First-principles data

SnSi₅C₆ (P3m1, No. 156), Ga substitutional on Si (site 2 of 5), 1 in 20 by DFT-PBEsol → unit-cell edge length a 3.167 Å, c-axis lattice parameter 15.67 Å, ΔV/V (per-atom volumes) 0.758 %
tetragonal Mn2As (P4/nmm), Bi substituting for As, 1 in 8 by DFT-PBE → unit-cell edge length a 3.662 Å, c-axis lattice parameter 6.362 Å, mean distance between the dopant and its 9 nearest neighbours 2.743 Å, ΔV/V (per-atom volumes) 3.620 %
In2AlN3 (Cm), Si substituting for N (site 2 of 6), 16.7% Si by DFT-r2SCAN → unit-cell edge length a 18.58 Å, unit cell dimension b 3.336 Å, c-axis lattice parameter 5.892 Å, mean distance between the dopant and its 4 nearest neighbours 2.457 Å, ΔV/V (per-atom volumes) 10.82 %
WGeSi (P4/nmm, No. 129), Ni substitutional on Si, 1 in 8 by DFT-PBEsol → unit-cell edge length a 3.236 Å, c-axis lattice parameter 8.083 Å, mean distance between the dopant and its 10 nearest neighbours 2.595 Å, ΔV/V (per-atom volumes) -0.109 %